First-principles data

crystal; functional; shortest bond from adsorbate Br to surface Ta [Å]; C-H bond length within the adsorbate [Å]; C-Br bond length within the adsorbate [Å]
CH3Br adsorbed on N-terminated ε-TaN(10-11); rev-vdW-DF2; 2.63; 1.09; 2.09